We ran vdW-DF-cx on orthorhombic CuCo₂O₂S₂ (Imma, orthorhombic) (+0.5% uniaxial strain along [001]) (remark: doubtful) and found that its average DOS within approximately ±0.4 eV of the Fermi level is 0.566 states/eV per atom.
We ran PBEsol on orthorhombic Ti₂TaNbAl₁₂ (Pmmm, orthorhombic) (+2% uniaxial strain along [100], other dimensions held) and found that its average DOS within approximately ±0.4 eV of the Fermi level is 0.321 states/eV per atom, its E_strain is 4.292 meV/atom and its longitudinal stress in uniaxial tension (+) or compression (−) is 4.434 GPa.
We ran r2SCAN on orthorhombic CdGeAs₂ (Amm2, orthorhombic) (+2% biaxial strain in the (001) plane) and found that its average DOS within approximately ±0.4 eV of the Fermi level is 0.277 states/eV per atom.
We ran r2SCAN on TaSSe (R3m) and found that its average DOS within approximately ±0.4 eV of the Fermi level is 0.444 states/eV per atom.